r2SCAN with a full core hole run on amorphous In-Ga-Zn oxide (In:Ga:Zn = 1:4:1), O atom (neighbours Ga at 1.83 Å (which has 4 O), Ga at 1.87 Å (4 O), Ga at 2.02 Å (6 O); 3.39 Å from the defect) at an O vacancy (charge +2; the missing O was bonded to 1 In and 2 Ga; nearest metals Ga at 2.6 Å, In at 2.7 Å, Ga at 3.1 Å, Ga at 3.3 Å and Zn at 3.4 Å) (remark: such values missed their lab check; a learned potential made the glass; includes a lasting rearrangement of the glass) finished: E_onset(with defect) − E_onset(without defect) for the same atom's O K-edge absorption = 0.16 eV, O K-edge absorption centroid shift relative to the same atom without the defect = -0.09 eV
r2SCAN+rVV10 run on HfF₄ in the amorphous phase, ligand transfer F* + CCl4 → Cl* + CFCl3, which hands Cl to a top Hf atom (originally bonded to 6 F), periodic surface cell, 1.39 nm² in area (remark: not checked against measurements; one site of one small amorphous model) finished: reactant adsorption energy before reaction (negative means binding) = -0.49 eV, energy of the separated products relative to the separated reactants = -0.08 eV, reaction energy from the separated reactants to the adsorbed products, before desorption = -0.33 eV, desorption energy of the volatile product = 0.25 eV
r2SCAN on HSE06 geometries run on C (Fd-3m), Zn on C's site, charge 0, spin 1, about C2v symmetry, nucleus: C with 3 C at 1.48 to 1.51 Å and 1 Zn at 1.78 Å, 2.94 Å from the atom with the most spin, mean of 2 alike (remark: in a test radical the isotropic part was over 25% off the all-electron value) finished: ¹³C isotropic hyperfine parameter a_iso = 9.49 MHz, axial component b of the carbon-13 hyperfine tensor (A∥ = a + 2b) = 8.11 MHz
HSE06 hybrid DFT run on GaN, In-Mn pair (In_Ga–Mn_Ga), charge 0, spin 2, about Cs symmetry, nucleus: Ga with 4 N at 1.94 to 1.95 Å, 3.15 Å from the atom with the most spin, mean of 2 alike (remark: the isotropic part lacks core polarization) finished: gallium-69 contact hyperfine constant = 14.7 MHz, anisotropic part (A∥ − a_iso)/2 of the ⁶⁹Ga hyperfine interaction = 0.89 MHz
optB86b-vdW on r2SCAN geometries run on V₂N (P3̄1m), osmium impurity atoms dissolved, chemical potentials bounded by the elemental phases or spontaneous vacancy formation, competing compounds not considered (remark: not checked against measurements) finished: activation energy for interstitial diffusion at equilibrium under V-rich conditions, referenced to the most stable site = 5.01 eV, activation energy for interstitial diffusion at equilibrium under N-rich conditions, referenced to the most stable site = 6.65 eV
rev-vdW-DF2 run on reaction Co(CH3CH(CH3)NC(CH2)NCH(CH3)CH3)(iPr-amd)* → Co(iPr-amd)* + CH3CH(CH3)NC(CH2)NCH(CH3)CH3* on Co/Si-terminated CoSi2(110), iPr-amd: N,N'-diisopropylacetamidinate (remark: this method puts whole depositions too far uphill) finished: ΔE of reaction with adsorbates at infinite separation = -2.59 eV
r2SCAN meta-GGA run on amorphous oxide of In and Zn in the atomic ratio 1:1, In atom (bonded to 5 O at 2.07 to 2.28 Å), quenched sample no. 7, free of defects (remark: such values missed their lab check, which had only other elements; a learned potential made the glass; the sign means little, as η is near 1) finished: nuclear quadrupole interaction constant C_Q(¹¹⁵In) = 162 MHz, electric-field-gradient (EFG) asymmetry η = 0.97
r2SCAN with HSE06 band edges run on InN, Se incorporated on the N sublattice (remark: a further charge may be stable; this method missed its lab check) finished: highest stable charge state = 1 e, lower end of the stable charge-state range = 0.00 e